Compound  Symmetry  System  Functional  Remark  Result
Zr2Ir  I4/mcm  -  r2SCAN, for the best-conducting or the mean polarisation  above a zero of ε1 at 0.44 eV that is too damped to count  energy of the first plasmon for the polarisation of highest conductivity or averaged over polarisations 15.54 eV
Ca2ZnTe2S  Cmc21  -  r2SCAN, from the elastic constants  -  longitudinal sound velocity v_l (polycrystalline average) 4.05 km s⁻¹; polycrystalline transverse sound velocity 2.39 km s⁻¹; elastic Debye temperature 255 K
Tb3Sb5O12  I-43m  -  HSE06 hybrid DFT  4f levels left out  calculated minimum direct band gap 4.26 eV
Ca2ScPt7P3  I-4m2  -  r2SCAN meta-GGA  -  shear modulus G 60 GPa; Young modulus 160 GPa
orthorhombic distrontium silicide  -  (100) surface  r2SCAN meta-GGA  -  E_surf 0.63 J/m^2
YPdAg2  I4/mmm  -  the RPA on the bulk modulus (on r2SCAN's orbitals)  -  B_0 (RPA) 105 GPa
CdZn3O4  P-43m  -  r2SCAN meta-GGA  -  calculated density 6.02 g/cc; E_hull (compound itself excluded from the hull) 52 meV atom⁻¹; cohesive energy 3.57 eV/atom
Cd3SeS2  Cmc21  -  HSE06 hybrid DFT  -  calculated energy band gap 2.00 eV
NaSbI4  C2/m  -  r2SCAN+rVV10  -  total magnetic moment per atom 0.00 μB per atom
MgInAlS4  P4122  -  r2SCAN+rVV10  -  compression modulus 85 GPa
Zr2Ga3  Fdd2  -  r2SCAN meta-GGA  -  heat of formation -0.69 eV/atom
Gd6TeO12  R-3  -  derived from displacements and Berry phases for the dielectric response (r2SCAN)  -  mean wavenumber of the polar vibrational modes 211 cm⁻¹
Sr5W3O14  Aea2  -  r2SCAN meta-GGA  -  heat of formation -2.88 eV/atom
Mg3Ni2O6  C2/m  -  r2SCAN with the gap of HSE06, with independent particles  -  imaginary part of the film's refractive index at 365 nm 0.50; film RI at 365 nm 2.66
GdScGe  I4/mmm  -  r2SCAN meta-GGA  -  calculated density 6.45 g/cc; E_hull (compound itself excluded from the hull) 21 meV atom⁻¹; cohesive energy 4.82 eV/atom; density of states at the Fermi level 0.44 per eV per atom
clinopyroxene CaMgGe2O6  -  -  Boltzmann equation in r2SCAN  -  coherence fraction κ_C/(κ_P + κ_C) at 300 K from r2SCAN BTE calculations 8.65 %; lattice thermal conductivity anisotropy ratio κ_max/κ_min at 300 K (BTE, r2SCAN) 1.69; lattice thermal conductivity along the least conductive direction at 300 K (BTE, r2SCAN) 4.43 W m⁻¹ K⁻¹; r2SCAN Boltzmann-equation mean phonon linewidth relative to frequency at 300 K 1.66 %; directionally averaged lattice thermal conductivity κ_L at 300 K from the r2SCAN phonon BTE 5.74 W m⁻¹ K⁻¹